Computed values

According to PBE0-D3(BJ), gaseous Cu(dmamp) (dmamp: 1-dimethylamino-2-methyl-2-propoxo) has a central-atom-to-ligand Cu-O distance of 1.862 Å, a central-atom-to-ligand Cu-N distance of 2.050 Å, an intrinsic atomic orbital partial charge on the central copper of 0.63 e and a QTAIM atomic charge q(Cu) at the central atom of 0.57 e.